Computed values

- hydrolytic Si–N scission by the acid H₃O⁺(aq) in a Si(NHSiH₃)₂(OH)-NHSiH₃ cluster representing silicon nitride, extra explicit waters: 3, etchant: 1 M, mechanism: associative: r²SCAN-D4/SMD//B3LYP-D4 (remark: this method missed its lab check; the change with temperature is unreliable; ωB97M-V's Si-N barriers are far below those from measured etch rates) base-10 logarithm of the per-bond Eyring rate in s⁻¹ at 80 °C and an etchant concentration of 1 mol L⁻¹ 3.5, base-10 logarithm of the per-bond Eyring rate in s⁻¹ at 160 °C and an etchant concentration of 1 mol L⁻¹ 3.4
- acid hydrolysis of the Si–O bond in the SiO₂ cluster model Si(OH)₃-OSiH₃ by aqueous H₃O⁺, extra explicit waters: 2, etchant: 1 M, mechanism: associative: DLPNO-CCSD(T)/CBS//B3LYP-D4 plus ωB97M-V/SMD solvation (remark: this method missed its lab check; the change with temperature is unreliable; probably too high, as the hydronium must stay beside the bond) base-10 logarithm of the per-bond Eyring rate in s⁻¹ at 80 °C and an etchant concentration of 1 mol L⁻¹ -1.3, base-10 logarithm of the per-bond Eyring rate in s⁻¹ at 160 °C and an etchant concentration of 1 mol L⁻¹ -0.3
- aqueous Ge-O scission with NH₃ as the etching species (Ge(OH)₃-OGe(OH)₃ cluster for GeO₂), extra explicit waters: 3, etchant: 1 M, mechanism: associative: LC-ωPBE-D3(BJ)/SMD//B3LYP-D4 (remark: this method missed its lab check; the change with temperature is unreliable) base-10 logarithm of the per-bond Eyring rate in s⁻¹ at 80 °C and an etchant concentration of 1 mol L⁻¹ 1.8
- scission by HF(aq) with H₃PO₄(aq) of the Si–N bond in the Si(NH₂)₂(OH)-NHSiH₃ cluster model of SiN_x, extra explicit H2O: 3, etchant: 1 mol/L, preassociated, mechanism: associative: PBE0-D3(BJ)/SMD//B3LYP-D4 (remark: this method missed its lab check; the change with temperature is unreliable; the vibrations don't confirm a saddle; probably overstates the barrier, as another protonated group would leave first; ωB97M-V's Si-N barriers are far below those from measured etch rates) log10 of the Eyring rate constant per bond (s⁻¹) at 80 °C and 1 M preassociated etchant 3.0, log10 of the Eyring rate constant per bond (s⁻¹) at 160 °C and 1 M preassociated etchant 5.0
- HF-promoted aqueous Si–Br hydrolysis in Si(SiH₃)₃–Br (a model cluster for Si after halogen etching), extra explicit waters: 3, etchant: 1 M, mechanism: associative: DLPNO-CCSD(T)/CBS//B3LYP-D4 plus ωB97M-V/SMD solvation (remark: this method missed its lab check; the change with temperature is unreliable; rough, as its top isn't a saddle) base-10 logarithm of the per-bond Eyring rate in s⁻¹ at 80 °C and an etchant concentration of 1 mol L⁻¹ 4.9
- wet-etch reaction in which aqueous F⁻ breaks the Si-Si bond of silicon modeled as a SiH₂(OH)-SiF₃ cluster, extra explicit waters: 3, etchant: 1 M, mechanism: associative: ωB97M-V/C-PCM//B3LYP-D4 (remark: this method missed its lab check; the change with temperature is unreliable) base-10 logarithm of the per-bond Eyring rate in s⁻¹ at 80 °C and an etchant concentration of 1 mol L⁻¹ 7.7
- Sn–O bond cleavage in Sn(OH)₃-OSn(OH)₃ (a cluster model of SnO₂) by OH⁻ in aqueous solution, hydrolysis reaction, 6 additional explicit waters, etchant concentration 1 mol/L: LC-ωPBE-D3(BJ)/SMD//B3LYP-D4 (remark: this method missed its lab check; the change with temperature is unreliable; rough, as its top isn't a saddle; the metal has fewer neighbors than in many solids, so may react far more easily than its film; the metal may hold too few waters; ωB97M-V's barriers on metals are below measured ones; forms with a further bridge, which can be much lower, were left out) base-10 logarithm of the per-bond Eyring rate in s⁻¹ at 80 °C and an etchant concentration of 1 mol L⁻¹ 8.1
- aqueous cleavage of the B-N bond of B(OH)2-NHBH2 (a cluster model of boron nitride) by H3PO4, extra explicit waters: 3, etchant: 1 M, mechanism: associative: ωB97M-V/C-PCM//B3LYP-D4 (remark: this method missed its lab check; the change with temperature is unreliable) base-10 logarithm of the per-bond Eyring rate in s⁻¹ at 80 °C and an etchant concentration of 1 mol L⁻¹ -3.5, base-10 logarithm of the per-bond Eyring rate in s⁻¹ at 160 °C and an etchant concentration of 1 mol L⁻¹ -2.4
- the aqueous cleavage of the Si-N bond of Si(NH2)2(OH)-NH2 (a cluster model of silicon nitride) by water, 3 further explicit waters, in pure water, associative path: ωB97M-V/C-PCM//B3LYP-D4 (remark: this method missed its lab check; the change with temperature is unreliable; ωB97M-V's Si-N barriers are far below those from measured etch rates) log10 of the reaction rate per bond in 1/s from the Eyring equation for pure water at 80 °C 1.1, log10 of the reaction rate per bond in 1/s from the Eyring equation for pure water at 160 °C 1.6
- Ge–Si bond oxidation in Ge(SiH₃)(OH)₂-SiH₃ (SiGe model cluster) by aqueous ClO⁻, explicit solvation by 3 extra waters, 1 molar etchant, oxidation in more than one elementary step: r²SCAN-D4/SMD//B3LYP-D4 (remark: this method missed its lab check; the change with temperature is unreliable; ωB97M-V's barriers for Ge and SiGe are far above those from measured etch rates) base-10 logarithm of the per-bond Eyring rate in s⁻¹ at 80 °C and an etchant concentration of 1 mol L⁻¹ 6.2
- the aqueous cleavage of the Si-O bond of SiF3-OSiH3 (a cluster model of SiO2) by water (helped by ethylenediamine), 3 further explicit waters, etchant at 1 mol/L, associative path: PBE0-D3(BJ)/SMD//B3LYP-D4 (remark: this method missed its lab check; the change with temperature is unreliable; another path, with a much lower barrier, may be taken instead) base-10 logarithm of the per-bond Eyring rate in s⁻¹ at 80 °C and an etchant concentration of 1 mol L⁻¹ 5.9
- aqueous Si–N hydrolysis assisted by H₃PO₄ at the Si(NH₂)-NH corner site of a Si₄(NH)₆ cage cluster model of silicon nitride with the remaining corners capped by H, extra explicit waters: 3, etchant: 1 M, mechanism: associative: PBE0-D3(BJ)/SMD//B3LYP-D4 (remark: this method missed its lab check; the change with temperature is unreliable; ωB97M-V's Si-N barriers are far below those from measured etch rates) base-10 logarithm of the per-bond Eyring rate in s⁻¹ at 80 °C and an etchant concentration of 1 mol L⁻¹ 9.7, base-10 logarithm of the per-bond Eyring rate in s⁻¹ at 160 °C and an etchant concentration of 1 mol L⁻¹ 9.3
- aqueous etch step in which acetic acid breaks the Ga-P bond of the GaP model cluster Ga(OH)₂(H₂O)-PH₂, pathway with the entering group first bound to the metal, at 1 M etchant with 3 more explicit waters: r²SCAN-D4/SMD//B3LYP-D4 (remark: this method missed its lab check; the change with temperature is unreliable; the metal has fewer neighbors than in many solids, so may react far more easily than its film; the metal may hold too few waters; ωB97M-V's barriers on metals are below measured ones) base-10 logarithm of the per-bond Eyring rate in s⁻¹ at 80 °C and an etchant concentration of 1 mol L⁻¹ 4.4
- Sn–O bond cleavage in Sn(OH)₃-OSn(OH)₃ (a cluster model of SnO₂) by HF₂⁻ in aqueous solution, no further explicit waters, etchant at 1 mol/L, a path on which the metal first binds the new group: r²SCAN-D4/SMD//B3LYP-D4 (remark: this method missed its lab check; the change with temperature is unreliable; the metal has fewer neighbors than in many solids, so may react far more easily than its film; the metal may hold too few waters; with so few waters the separated reactants lie too high, so the etchant seems too reactive; ωB97M-V's barriers on metals are below measured ones; forms with a further bridge, which can be much lower, were left out) base-10 logarithm of the per-bond Eyring rate in s⁻¹ at 80 °C and an etchant concentration of 1 mol L⁻¹ -2.8
- aqueous cleavage of the Si-O bond of Si(OH)3-OSO2OH (a cluster model of SiO2 in sulfuric acid) by water, associative mechanism, in pure water, 3 extra water molecules treated explicitly: ωB97M-V/C-PCM//B3LYP-D4 (remark: this method missed its lab check; the change with temperature is unreliable) log10 of the reaction rate per bond in 1/s from the Eyring equation for pure water at 80 °C 7.7, log10 of the reaction rate per bond in 1/s from the Eyring equation for pure water at 160 °C 8.3
- wet-chemical step in which aqueous OH⁻ breaks the Si-Br bond on post-halogen-etch silicon (modeled as the cluster SiH₂(SiH₃)-Br), 3 additional explicit water molecules, 1 M etchant, direct pathway without adduct formation: LC-ωPBE-D3(BJ)/SMD//B3LYP-D4 (remark: this method missed its lab check; the change with temperature is unreliable; rough, as its top isn't a saddle) base-10 logarithm of the per-bond Eyring rate in s⁻¹ at 80 °C and an etchant concentration of 1 mol L⁻¹ 6.7
- OH⁻-mediated Si–N bond breaking in the Si(NH₂)(OH)₂-NH₂ cluster model of silicon nitride in water, extra explicit waters: 3, etchant: 1 M, mechanism: associative: LC-ωPBE-D3(BJ)/SMD//B3LYP-D4 (remark: this method missed its lab check; the change with temperature is unreliable; ωB97M-V's Si-N barriers are far below those from measured etch rates) base-10 logarithm of the per-bond Eyring rate in s⁻¹ at 80 °C and an etchant concentration of 1 mol L⁻¹ 3.3
- HF₂⁻-mediated Si–N bond breaking in the Si(NHSiH₃)(NH₂)₂-NH₂ cluster model of silicon nitride in water, extra explicit waters: 3, etchant: 1 M, mechanism: associative: r²SCAN-D4/SMD//B3LYP-D4 (remark: this method missed its lab check; the change with temperature is unreliable; ωB97M-V's Si-N barriers are far below those from measured etch rates) base-10 logarithm of the per-bond Eyring rate in s⁻¹ at 80 °C and an etchant concentration of 1 mol L⁻¹ 8.0
- aqueous Zr-O scission with H₃PO₄ as the etching species (ZrF₃-OZr(OH)₃ cluster for ZrO₂), pathway with the entering group first bound to the metal, at 1 M etchant with 3 more explicit waters: ωB97M-V/C-PCM//B3LYP-D4 (remark: this method missed its lab check; the change with temperature is unreliable; the metal has fewer neighbors than in many solids, so may react far more easily than its film; the metal may hold too few waters; ωB97M-V's barriers on metals are below measured ones; forms with a further bridge, which can be much lower, were left out) base-10 logarithm of the per-bond Eyring rate in s⁻¹ at 80 °C and an etchant concentration of 1 mol L⁻¹ 1.4, base-10 logarithm of the per-bond Eyring rate in s⁻¹ at 160 °C and an etchant concentration of 1 mol L⁻¹ 3.4
- aqueous cleavage of the Zn-O bond of Zn(OH)(H2O)2-OZn(OH)(H2O)2 (a cluster model of an oxide of In, Ga, Zn or Sn, such as IGZO or ITO) by HO2⁻ (keeping its O-O bond), pathway with the entering group first bound to the metal, at 1 M etchant with 3 more explicit waters: r²SCAN-D4/SMD//B3LYP-D4 (remark: this method missed its lab check; the change with temperature is unreliable; the metal has fewer neighbors than in many solids, so may react far more easily than its film; the metal may hold too few waters; ωB97M-V's barriers on metals are below measured ones; forms with a further bridge, which can be much lower, were left out) base-10 logarithm of the per-bond Eyring rate in s⁻¹ at 80 °C and an etchant concentration of 1 mol L⁻¹ 9.5
- Si-Si bond cleavage in SiHF₂-SiH₃ (a cluster model of silicon) by HF₂⁻ in aqueous solution, extra explicit waters: 3, etchant: 1 M, mechanism: associative: LC-ωPBE-D3(BJ)/SMD//B3LYP-D4 (remark: this method missed its lab check; the change with temperature is unreliable) base-10 logarithm of the per-bond Eyring rate in s⁻¹ at 80 °C and an etchant concentration of 1 mol L⁻¹ -0.6
- rupture of the Si–N linkage of Si(OH)F₂–NHSiH₃ (a molecular model of silicon nitride) on reaction with the F⁻ ion in water, extra explicit waters: 3, etchant: 1 M, mechanism: associative: DLPNO-CCSD(T)/CBS//B3LYP-D4 plus ωB97M-V/SMD solvation (remark: this method missed its lab check; the change with temperature is unreliable; ωB97M-V's Si-N barriers are far below those from measured etch rates) base-10 logarithm of the per-bond Eyring rate in s⁻¹ at 80 °C and an etchant concentration of 1 mol L⁻¹ 2.5
- aqueous oxidation of the Ge-H bond of GeH(GeH3)2-H (a cluster model of germanium) by H2O2 with H3O⁺, 1 mol dm⁻³ preassociated etchant, 3 further water molecules treated explicitly, oxidation in one elementary step: LC-ωPBE-D3(BJ)/SMD//B3LYP-D4 (remark: this method missed its lab check; the change with temperature is unreliable; ωB97M-V's barriers for Ge and SiGe are far above those from measured etch rates) log10 of the Eyring rate constant per bond (s⁻¹) at 80 °C and 1 M preassociated etchant -9.4
- aqueous-phase scission of the Si-O linkage by H₃PO₄ in the Si(CH₃)(OH)₂-OSiH₃ cluster representing a low-κ SiCOH dielectric, extra explicit waters: 3, etchant: 1 M, mechanism: associative: ωB97M-V/C-PCM//B3LYP-D4 (remark: this method missed its lab check; the change with temperature is unreliable) base-10 logarithm of the per-bond Eyring rate in s⁻¹ at 80 °C and an etchant concentration of 1 mol L⁻¹ -1.7, base-10 logarithm of the per-bond Eyring rate in s⁻¹ at 160 °C and an etchant concentration of 1 mol L⁻¹ -1.0
- aqueous cleavage of the B-O bond of B(OH)2-OPO(OH)2 (a cluster model of borophosphosilicate glass) by HF, extra explicit waters: 3, etchant: 1 M, mechanism: associative: LC-ωPBE-D3(BJ)/SMD//B3LYP-D4 (remark: this method missed its lab check; the change with temperature is unreliable) base-10 logarithm of the per-bond Eyring rate in s⁻¹ at 80 °C and an etchant concentration of 1 mol L⁻¹ 7.4
- aqueous-phase scission of the Si-O linkage by HF with H₃O⁺ in the Si(CH₃)₂F-OSiH₃ cluster representing a low-κ organosilicate dielectric, direct mechanism with no adduct intermediate, 3 additional explicit waters, preformed etchant complex at 1 mol/L: ωB97M-V/C-PCM//B3LYP-D4 (remark: this method missed its lab check; the change with temperature is unreliable; a lower path may exist) log10 of the Eyring rate constant per bond (s⁻¹) at 80 °C and 1 M preassociated etchant -3.5
- aqueous-phase Si-N cleavage by HF + AcOH in Si(OH)₃-NHSiH₃ (SiN cluster model), extra explicit H2O: 3, etchant: 1 mol/L, preassociated, mechanism: associative: LC-ωPBE-D3(BJ)/SMD//B3LYP-D4 (remark: this method missed its lab check; the change with temperature is unreliable; ωB97M-V's Si-N barriers are far below those from measured etch rates) log10 of the Eyring rate constant per bond (s⁻¹) at 80 °C and 1 M preassociated etchant 5.9
- splitting of the silicon model compound SiHF₂-SiH₃ at the Si-Si bond by HF in water, extra explicit waters: 3, etchant: 1 M, mechanism: associative: ωB97M-V/C-PCM//B3LYP-D4 (remark: this method missed its lab check; the change with temperature is unreliable) base-10 logarithm of the per-bond Eyring rate in s⁻¹ at 80 °C and an etchant concentration of 1 mol L⁻¹ -1.4
- aqueous cleavage of the Ge-Si bond of Ge(OSiH3)2(SiH3)-SiH3 (a cluster model of SiGe under its native oxide) by F⁻, extra explicit waters: 3, etchant: 1 M, mechanism: associative: PBE0-D3(BJ)/SMD//B3LYP-D4 (remark: this method missed its lab check; the change with temperature is unreliable; B3LYP-D4 and ωB97M-V disagree, so the saddle may be misplaced; ωB97M-V's barriers for Ge and SiGe are far above those from measured etch rates) base-10 logarithm of the per-bond Eyring rate in s⁻¹ at 80 °C and an etchant concentration of 1 mol L⁻¹ -9.5
- the aqueous cleavage of the In-O bond of [In(OH)3-OSi(OH)3]⁻ (a cluster model of a silicate of In) by F⁻, 3 further explicit waters, etchant at 1 mol/L, a path on which the metal first binds the new group: LC-ωPBE-D3(BJ)/SMD//B3LYP-D4 (remark: this method missed its lab check; the change with temperature is unreliable; continuum solvation is poor at so high a charge; the metal has fewer neighbors than in many solids, so may react far more easily than its film; the metal may hold too few waters; ωB97M-V's barriers on metals are below measured ones; forms with a further bridge, which can be much lower, were left out) base-10 logarithm of the per-bond Eyring rate in s⁻¹ at 80 °C and an etchant concentration of 1 mol L⁻¹ 3.6
- Ge–Si scission in SiGe by F⁻(aq) with NH₄⁺(aq) (cluster model: Ge(SiH₃)(OH)₂-SiH₃), extra explicit H2O: 3, etchant: 1 mol/L, preassociated, mechanism: associative: PBE0-D3(BJ)/SMD//B3LYP-D4 (remark: this method missed its lab check; the change with temperature is unreliable; ωB97M-V's barriers for Ge and SiGe are far above those from measured etch rates) log10 of the Eyring rate constant per bond (s⁻¹) at 80 °C and 1 M preassociated etchant -8.0
- the aqueous cleavage of the Si-Si bond of SiH2-SiH2 in the ring SiH2(SiH2)5 (a cluster model of amorphous silicon) by OH⁻, 3 further explicit waters, etchant at 1 mol/L, associative path: LC-ωPBE-D3(BJ)/SMD//B3LYP-D4 (remark: this method missed its lab check; the change with temperature is unreliable) base-10 logarithm of the per-bond Eyring rate in s⁻¹ at 80 °C and an etchant concentration of 1 mol L⁻¹ 1.3